Simulation summary

monoclinic Cd$_3$Zn$_3$STe$_5$ (Cm, #8) ((001) biaxial strain, ε$_∥$ = -1.5%, ε$_⊥$ = 0) was studied in HSE06@PBE, where its calculated VBM–CBM gap equals 1.49 eV. Within GGA-PBEsol, β-V2N (P-31m) (-1% uniaxial strain along [11-20]) is found to have a density of states within about 0.2 eV of the Fermi energy of 0.538 states/eV per atom, a strain-induced change in total energy of 1.216 meV/atom and a uniaxial normal stress (compression negative) of -3.713 GPa. Within PET-MAD-S 1.6 (machine-learned potential), monoclinic GeSi$_2$O$_6$ (C2, #5) (-2% (001) biaxial strain) is found to have a mean atomic volume of 12.6 A^3/atom. Within r²SCAN, Zn3CdTe4 (P-43m) is found to have a mean atomic volume of 30.2 A^3/atom. Within PET-OMat-S+D3(BJ) (machine-learned potential), trigonal ordered In$_{0.75}$Ga$_{0.25}$Se (P3m1, #156) (+1.2% [1$\bar{1}$00] uniaxial strain) is found to have a strain-induced change in total energy of 0.682 meV/atom and a uniaxial normal stress (compression negative) of 0.667 GPa. orthorhombic strontium selenogallate (Cccm, #66) was studied in DFT-LDA (remark: doubtful), where its hole effective mass (harmonic mean over directions) equals 0.654 m_e. Within PBE+D3(BJ), orthorhombic ordered WS$_{1.5}$Te$_{0.5}$ (Imm2, #44) (-1.2% (010) biaxial strain) is found to have a mean atomic volume of 19.0 A^3/atom. A 2D sheet of vanadium(III) oxide bromide (uniaxial ε = +4% along the shortest lattice translation) was studied in GGA-PBEsol, where its calculated VBM–CBM gap equals 0.00 eV. orthorhombic ZrMo$_3$Fe$_3$Si$_6$ (Cmm2, #35) (at p = 20 GPa) was studied in GGA-PBE (remark: not the ground state), where its lattice parameter a equals 4.952 Å, its length of lattice vector b equals 8.723 Å, its c-axis lattice parameter equals 7.909 Å, its mass per unit volume equals 6.952 g/cm3, its nearest-neighbor distance averaged over all atoms equals 2.435 Å and its d$_{min}$(Fe–first shell) equals 2.387 Å. monoclinic AgPd$_6$AuSn$_4$ (C2/m, #12) (+1% (001) biaxial strain) was studied in GGA-PBEsol, where its lattice parameter a equals 13.93 Å, its length of lattice vector b equals 4.595 Å, its c-axis lattice parameter equals 7.824 Å, its mass per unit volume equals 11.55 g/cm3, its nearest-neighbor distance averaged over all atoms equals 2.709 Å and its d$_{min}$(Ag–first shell) equals 2.826 Å. Within r²SCAN, orthorhombic ordered Ge$_{0.25}$Si$_{0.75}$O$_2$ (Fmm2, #42) is found to have a conduction-band effective mass of 0.62 m_e. A 2D sheet of germanium(II) selenide was studied in PW91, where its E$_{vac}$ − E$_{VBM}$ equals 4.62 eV. Within PBE+SOC, a 2D sheet of BiInSe$_3$ (in-plane ε$_{xx}$ = ε$_{yy}$ = -1.6%) (remark: doubtful) is found to have an E$_{vac}$ − E$_{VBM}$ of 6.03 eV. TaSi4C5 (P3m1) was studied in PET-OMat-S (machine-learned potential), where its elastic tensor component C$_{44}$ equals 80.49 GPa, its ν$_H$ equals 0.244, its speed of sound (longitudinal, polycrystalline) equals 8.398 km s⁻¹, its speed of sound (shear waves, polycrystal) equals 4.888 km s⁻¹ and its Debye temperature from elastic constants equals 720.6 K. tetragonal BiLiOS (P4/nmm, #129) was studied in DFT-LDA, where its conduction-band effective mass equals 0.26 m_e. rock salt calcium monotelluride (Fm$\bar{3}$m, #225) was studied in GGA-PBE, where its mass per unit volume equals 4.250 g/cm3, its nearest-neighbor distance averaged over all atoms equals 3.200 Å, its lattice parameter a equals 6.399 Å and its mean distance between the calcium site and the 6 closest atoms equals 3.200 Å. In experiments on it, the density is 4.33 g/cm³ (B1) and a = 6.35 Å (NaCl type, 298 K).